Computed values

* Mg diffusion along the [1-210] symmetric tilt boundary with a (10-12) boundary plane in hcp Ru: DFT-r2SCAN (remark: this method missed its lab check) migration barrier of the pair of substitutional Mg and a vacancy on Ru sites (along [1-210]) 2.57 eV, migration barrier of the pair of substitutional Mg and a vacancy on Ru sites (along [10-1-1]) 3.03 eV, migration barrier of the Mg interstitial or interstitialcy (along [1-210]) 1.22 eV